Within MACE-MPA-0 (machine-learned potential), Na5CuAs2 in R-3m is found to have an elastic stiffness coefficient c44 of 3.61 GPa and a Poisson's ratio (Hill) of 0.345.

Within WC, Ni3Sb in Pm-3m is found to have an elastic stiffness coefficient c44 of 76.27 GPa, a Poisson's ratio (Hill) of 0.334, a speed of sound (longitudinal, polycrystalline) of 5.361 km s⁻¹, a polycrystalline transverse sound velocity of 2.679 km s⁻¹ and an elastic-constant Debye temperature TD of 385.2 K.

Ag4IrNiAl6 in P4mm was studied in SevenNet-l3i5 (machine-learned potential), where its elastic stiffness coefficient c44 equals 7.61 GPa, its Poisson's ratio (Hill) equals 0.428, its speed of sound (longitudinal, polycrystalline) equals 4.161 km s⁻¹, its polycrystalline transverse sound velocity equals 1.475 km s⁻¹ and its elastic-constant Debye temperature TD equals 200.3 K.

BiInSe2 in R-3m was studied in DFT-PBEsol, where its elastic stiffness coefficient c44 equals 38.67 GPa, its Poisson's ratio (Hill) equals 0.275, its speed of sound (longitudinal, polycrystalline) equals 3.149 km s⁻¹, its polycrystalline transverse sound velocity equals 1.755 km s⁻¹ and its elastic-constant Debye temperature TD equals 193.1 K.

Within PET-OMAD-S (machine-learned potential), Al4BP5 in R3m is found to have an elastic stiffness coefficient c44 of 41.62 GPa, a Poisson's ratio (Hill) of 0.281, an empirically estimated Vickers hardness of 6.985 GPa, a speed of sound (longitudinal, polycrystalline) of 7.897 km s⁻¹, a polycrystalline transverse sound velocity of 4.359 km s⁻¹ and an elastic-constant Debye temperature TD of 545.2 K.

Ag2MnSeO6 in R3 was studied in SevenNet-0+D3(BJ) (machine-learned potential), where its elastic stiffness coefficient c44 equals 7.94 GPa and its Poisson's ratio (Hill) equals 0.395.

Within PET-OMat-S (machine-learned potential), Pd6HfGe4 in P-6m2 (on the lattice of Ni6HfGe4) is found to have an elastic stiffness coefficient c44 of 110.7 GPa, a Poisson's ratio (Hill) of 0.407, a speed of sound (longitudinal, polycrystalline) of 6.181 km s⁻¹, a polycrystalline transverse sound velocity of 2.443 km s⁻¹ and an elastic-constant Debye temperature TD of 347.9 K.

Within BEEF-vdW, Nb3MoRu2 in P4/mmm is found to have an elastic stiffness coefficient c44 of 75.01 GPa, a Poisson's ratio (Hill) of 0.349, a speed of sound (longitudinal, polycrystalline) of 5.746 km s⁻¹, a polycrystalline transverse sound velocity of 2.765 km s⁻¹ and an elastic-constant Debye temperature TD of 364.7 K.

In2SeS in P-3m1 was studied in PET-OMAD-S+D3(BJ) (machine-learned potential), where its elastic stiffness coefficient c44 equals 14.58 GPa and its Poisson's ratio (Hill) equals 0.289.

Within PET-OMAD-S (machine-learned potential), NaLiNb2S4 in P-3m1 is found to have an elastic stiffness coefficient c44 of 43.99 GPa, a Poisson's ratio (Hill) of 0.238, a speed of sound (longitudinal, polycrystalline) of 5.784 km s⁻¹, a polycrystalline transverse sound velocity of 3.390 km s⁻¹ and an elastic-constant Debye temperature TD of 440.0 K.

Within SevenNet-l3i5 (machine-learned potential), CrN2 in P-6m2 is found to have an elastic stiffness coefficient c44 of 85.44 GPa, a Poisson's ratio (Hill) of 0.341, a speed of sound (longitudinal, polycrystalline) of 9.428 km s⁻¹, a polycrystalline transverse sound velocity of 4.626 km s⁻¹ and an elastic-constant Debye temperature TD of 778.3 K.

AgRh2CoAl4 in R-3m was studied in MACE-MPA-0 (machine-learned potential), where its elastic stiffness coefficient c44 equals 55.45 GPa, its Poisson's ratio (Hill) equals 0.335, its speed of sound (longitudinal, polycrystalline) equals 5.782 km s⁻¹, its polycrystalline transverse sound velocity equals 2.880 km s⁻¹ and its elastic-constant Debye temperature TD equals 401.8 K.

Within PET-OMat-S (machine-learned potential), TiMo4Ge3 in I4/mmm (on the lattice of TiRu4Ge3) is found to have an elastic stiffness coefficient c44 of 116.3 GPa, a Poisson's ratio (Hill) of 0.373, a speed of sound (longitudinal, polycrystalline) of 6.122 km s⁻¹, a polycrystalline transverse sound velocity of 2.752 km s⁻¹ and an elastic-constant Debye temperature TD of 383.3 K.

PdCo7Ge4 in P-3m1 was studied in MACE-MPA-0 (machine-learned potential), where its elastic stiffness coefficient c44 equals 48.87 GPa, its Poisson's ratio (Hill) equals 0.377, its speed of sound (longitudinal, polycrystalline) equals 5.026 km s⁻¹, its polycrystalline transverse sound velocity equals 2.237 km s⁻¹ and its elastic-constant Debye temperature TD equals 327.2 K.

Ti4PbC2Se in P-6m2 was studied in PET-MAD-S 1.6 (machine-learned potential), where its elastic stiffness coefficient c44 equals 85.84 GPa, its Poisson's ratio (Hill) equals 0.215, its speed of sound (longitudinal, polycrystalline) equals 5.828 km s⁻¹, its polycrystalline transverse sound velocity equals 3.511 km s⁻¹ and its elastic-constant Debye temperature TD equals 473.2 K.

Within MACE-MPA-0 (machine-learned potential), FeIr2Al4 in I4/mmm is found to have an elastic stiffness coefficient c44 of 100.9 GPa, a Poisson's ratio (Hill) of 0.279, a speed of sound (longitudinal, polycrystalline) of 5.800 km s⁻¹, a polycrystalline transverse sound velocity of 3.211 km s⁻¹ and an elastic-constant Debye temperature TD of 435.9 K.

Within PET-OMat-S (machine-learned potential), LaPdAl5 in P4/mmm is found to have an elastic stiffness coefficient c44 of 52.17 GPa, a Poisson's ratio (Hill) of 0.221, a speed of sound (longitudinal, polycrystalline) of 5.744 km s⁻¹, a polycrystalline transverse sound velocity of 3.438 km s⁻¹ and an elastic-constant Debye temperature TD of 418.7 K.

LaFe2Pb in P6_3/mmc was studied in MACE-MPA-0 (machine-learned potential), where its elastic stiffness coefficient c44 equals 16.17 GPa, its Poisson's ratio (Hill) equals 0.342, its speed of sound (longitudinal, polycrystalline) equals 3.103 km s⁻¹, its polycrystalline transverse sound velocity equals 1.522 km s⁻¹ and its elastic-constant Debye temperature TD equals 179.8 K.

Within MACE-MPA-0 (machine-learned potential), La2Cu4P3 in I-4m2 is found to have an elastic stiffness coefficient c44 of 28.33 GPa, a Poisson's ratio (Hill) of 0.307, a speed of sound (longitudinal, polycrystalline) of 4.744 km s⁻¹, a polycrystalline transverse sound velocity of 2.503 km s⁻¹ and an elastic-constant Debye temperature TD of 319.4 K.

Within MACE-MPA-0 (machine-learned potential), MgCdY6Zn4 in P4/mmm is found to have an elastic stiffness coefficient c44 of 40.70 GPa, a Poisson's ratio (Hill) of 0.272, a speed of sound (longitudinal, polycrystalline) of 4.082 km s⁻¹, a polycrystalline transverse sound velocity of 2.284 km s⁻¹ and an elastic-constant Debye temperature TD of 261.5 K.

CdHgTe2 in P4/mmm was studied in MACE-MPA-0 (machine-learned potential), where its elastic stiffness coefficient c44 equals 13.60 GPa, its Poisson's ratio (Hill) equals 0.334, its speed of sound (longitudinal, polycrystalline) equals 2.817 km s⁻¹, its polycrystalline transverse sound velocity equals 1.408 km s⁻¹ and its elastic-constant Debye temperature TD equals 152.3 K.

Within PET-OMat-S (machine-learned potential), Ti4Ir3 in R-3 is found to have an elastic stiffness coefficient c44 of 30.13 GPa, a Poisson's ratio (Hill) of 0.426, a speed of sound (longitudinal, polycrystalline) of 4.399 km s⁻¹, a polycrystalline transverse sound velocity of 1.582 km s⁻¹ and an elastic-constant Debye temperature TD of 216.2 K.

Within DFT (LDA), Sc2MnAgC in P4/mmm (remark: not the ground state; doubtful) is found to have an elastic stiffness coefficient c44 of 53.07 GPa, a Poisson's ratio (Hill) of 0.285, a speed of sound (longitudinal, polycrystalline) of 6.406 km s⁻¹, a polycrystalline transverse sound velocity of 3.515 km s⁻¹ and an elastic-constant Debye temperature TD of 477.1 K.

Ba3Mg2Cu2Bi4 in P-3m1 was studied in vdW-DF3-opt2, where its elastic stiffness coefficient c44 equals 26.46 GPa, its Poisson's ratio (Hill) equals 0.240, its speed of sound (longitudinal, polycrystalline) equals 3.240 km s⁻¹, its polycrystalline transverse sound velocity equals 1.894 km s⁻¹ and its elastic-constant Debye temperature TD equals 197.6 K.